First-principles data

| crystal | symmetry | functional | relative permittivity ε_r (electronic contribution, averaged over directions) | κ_l,avg (300 K) [W/mK] | lattice thermal conductivity (κ_xx + κ_yy + κ_zz)/3 at 300 K with one isotope per element [W/mK] | n_avg (long-wavelength limit, mean over directions) | birefringence (n_e − n_o) |
|---|---|---|---|---|---|---|---|
| Mg₄TeS₃ | P4̄3m | DFT-PBEsol | 4.578 | 10.50 | 10.94 | 2.140 | 0.000 |